DFT results

Crystal	Space group	System	lab value	Method	Remark	CBM depth below vacuum [eV]
SnGeO2	-	sheet	-	HSE06 hybrid DFT	-	2.59
(010) SnGeO₄ surface	No. 65	t_film = 6.6 Å	-	vdW-DF2	-	6.78
Ga₂TeSe	No. 160	atomically thin sheet, N = 4 layers	-	PBEsol+D3	doubtful	3.85
(110) Ge-IV surface	-	7.4-Å-thick slab passivated with hydrogen	-	DFT (PBE)	-	3.78
Rb2CdCl4	I4/mmm	(100) surface, 10.4 Å film	-	DFT (PBE)	-	2.95
(001) LiNbO₃ surface	No. 15	t_film = 14.7 Å	LiNbO3 (R3c): electron affinity = 1.5 eV	DFT (PBEsol)	-	3.50
(100) tetragonal GeO₂ surface	-	t_film = 8.9 Å	-	HSE06 hybrid DFT	-	5.87
SiSSe	No. 156	atomically thin sheet, N = 3 layers	-	HSE06@PBE	doubtful	5.54
(001) Sb₂O₃ surface	No. 56	t_film = 8.1 Å	-	DFT (PBE)	-	3.32
BeGeAs2	R3m	(11-20) surface, 3.8 Å film	-	PBE+D3(BJ)	-	4.40
(112̄0) CdHgSSe surface	No. 160	t_film = 8.5 Å	-	HSEsol	-	4.42
Sb₂Se₂Te	-	neutral point defect V_Se (6-fold site) in a sheet, in-plane strain εxx = εyy = -1.5%, 35 atoms per cell	-	HSE06@PBE	doubtful	4.54